Au4Ba2GeSb3 (No. 115) | r²SCAN+rVV10 | absorption of a small sphere in water (400 to 700 nm) 17 μm²/μm³ | absorption of a small sphere in water (700 to 1350 nm) 8.4 μm²/μm³
Heusler InZrPd2 | DFT (r2SCAN) | absorption of a small sphere in water (400 to 700 nm) 15 μm²/μm³ | absorption of a small sphere in water (700 to 1350 nm) 8.9 μm²/μm³
Pd2AuZn intermetallic (No. 225) | DFT (r2SCAN) | absorption of a small sphere in water (400 to 700 nm) 21 μm²/μm³ | absorption of a small sphere in water (700 to 1350 nm) 5.0 μm²/μm³
Pd7AgSb2 (I4/mmm) | DFT (r2SCAN) | absorption of a small sphere in water (400 to 700 nm) 20 μm²/μm³ | absorption of a small sphere in water (700 to 1350 nm) 5.3 μm²/μm³